First-principles data

When a Zr atom (bonded to 6 O at 2.08 to 2.40 Å and 1 F at 2.15 Å; bonded to the added F; 2.8 Å into the orthorhombic Hf0.5Zr0.5O2 from the electrode's outer plane that the polarization points towards) at F on O's site (1.1 Å outside the electrode's outer plane that the polarization points towards) in a stack of orthorhombic Hf0.5Zr0.5O2 between TiN(111) electrodes is calculated with r2SCAN ΔSCF (remark: atoms' shifts narrowly missed their lab check; one small model of the interface; includes a wider rearrangement of the stack; atoms move off their sites; the stack's own moments are left out; a final state screened by an electron from the metal, up to 1 eV under the poorly screened one; the oxide's binding energies are probably too high), the ΔBE (Zr 3d, Fermi-referenced solid minus vacuum-referenced ZrF₄ gas) is -9.28 eV.